Crystal	Case	Functional	Remark	Transition-state energy referenced to the reactants at infinite separation [eV]	Activation barrier from the adsorbed state [eV]	Energy of the adsorbed products relative to the separated reactants [eV]	Reaction energy from the separated reactants to the separated products [eV]
a-SiO$_{2}$ slab with 4.1 surface OH per nm²	reaction [CH3O3S]* + Mo(CO)6 → [CH3O3S]Mo(CO)5* + CO at a full inhibitor layer of methanesulfonic acid (bound by MeSO3H + OH* → CH3SO3* + H2O; 3.4 per nm²), 1.45 nm² periodic slab model	r²SCAN+rVV10	not checked against measurements; one patch of a glass that a learned potential made; the slab has a lower form	0.90	1.53	0.44	0.62